Calculated properties

rev-vdW-DF2 gives an adlayer of dmap on Ni-terminated δ-Ni2Si(100) (axes b < a < c) (1.05 nm² cell, dmap: 1-dimethylamino-2-propoxide) (remark: not checked against measurements) an average formation energy per adsorbate at a coverage of 1.0 nm⁻², relative to gas-phase CH4, H2O, NH3 and H2 of 2.54 eV, an average formation energy per adsorbate at a coverage of 1.9 nm⁻², relative to gas-phase CH4, H2O, NH3 and H2 of 2.83 eV, an average formation energy per adsorbate at a coverage of 2.9 nm⁻², relative to gas-phase CH4, H2O, NH3 and H2 of 3.14 eV and an average formation energy per adsorbate at a coverage of 3.8 nm⁻², relative to gas-phase CH4, H2O, NH3 and H2 of 3.66 eV.
optB88-vdW//rev-vdW-DF2 predicts that CHC on Cu(111) (0.9 nm² surface supercell) (remark: at best metastable in rev-vdW-DF2) has an average formation energy per adsorbate at a coverage of 10.0 nm⁻², relative to gas-phase CH4 and H2 of 4.29 eV.
r2SCAN+rVV10//rev-vdW-DF2 gives NH on Ru(0001) (1.02 nm² surface supercell) (remark: a forced packing, past saturation) an average formation energy per adsorbate at a coverage of 16.7 nm⁻², relative to gas-phase NH3 and H2 of 0.60 eV.
rev-vdW-DF2 gives an adlayer of Cp on Al/Sc-terminated Al3Sc(111) (2.03 nm² cell) (remark: not checked against measurements) an average formation energy per adsorbate at a coverage of 0.5 nm⁻², relative to gas-phase CH4 and H2 of 4.35 eV, an average formation energy per adsorbate at a coverage of 1.0 nm⁻², relative to gas-phase CH4 and H2 of 4.39 eV, an average formation energy per adsorbate at a coverage of 1.5 nm⁻², relative to gas-phase CH4 and H2 of 4.43 eV, an average formation energy per adsorbate at a coverage of 2.0 nm⁻², relative to gas-phase CH4 and H2 of 4.48 eV and an average formation energy per adsorbate at a coverage of 2.5 nm⁻², relative to gas-phase CH4 and H2 of 4.56 eV.
r2SCAN+rVV10//rev-vdW-DF2 gives an adlayer of atomic H on Al/Cu-terminated θ-CuAl2(101) (1.41 nm² surface supercell) (remark: not checked against measurements; the surface itself rearranges) an average formation energy per adsorbate with respect to H2 gas, 14.9 adsorbates/nm² of -0.17 eV, an average formation energy per adsorbate with respect to H2 gas, 17.1 adsorbates/nm² of -0.13 eV and an average formation energy per adsorbate with respect to H2 gas, 23.4 adsorbates/nm² of -0.03 eV.
r2SCAN+rVV10//rev-vdW-DF2 gives nickel (111) substrate carrying an adsorbed layer of atomic fluorine (0.85 nm² surface supercell) (remark: not checked against measurements; its magnetic state may differ from rev-vdW-DF2's) an average formation energy per adsorbate with respect to F2 gas, 4.7 adsorbates/nm² of -3.55 eV, an average formation energy per adsorbate with respect to F2 gas, 7.1 adsorbates/nm² of -3.43 eV, an average formation energy per adsorbate with respect to F2 gas, 9.4 adsorbates/nm² of -3.35 eV, an average formation energy per adsorbate with respect to F2 gas, 11.8 adsorbates/nm² of -3.29 eV, an average formation energy per adsorbate with respect to F2 gas, 14.2 adsorbates/nm² of -3.13 eV and an average formation energy per adsorbate with respect to F2 gas, 16.5 adsorbates/nm² of -3.11 eV.
RPBE//rev-vdW-DF2 gives CH on Pt(111) (1.29 nm² surface supercell) (remark: the surface itself rearranges) an average formation energy per adsorbate at a coverage of 9.3 nm⁻², relative to gas-phase CH4 and H2 of 1.64 eV, an average formation energy per adsorbate at a coverage of 11.7 nm⁻², relative to gas-phase CH4 and H2 of 1.82 eV and an average formation energy per adsorbate at a coverage of 12.4 nm⁻², relative to gas-phase CH4 and H2 of 1.90 eV.
rev-vdW-DF2 predicts that an adlayer of CH3O on Si-terminated Mo5Si3(110) (1.01 nm² cell) (remark: not checked against measurements; the surface itself rearranges; may be far too high, as forms that rebuild the surface were set aside) has a mean energy of formation per adspecies at a surface density of 12.9 nm⁻², relative to CH4(g), H2O(g) and H2(g) of 0.96 eV.